Simulation summary

Ba8SnGe3P8 (P1) by GGA-PBEsol → energy of mixing from Ba2GeP2 and Ba2SnP2 in the P21/c structure 4.193 meV/atom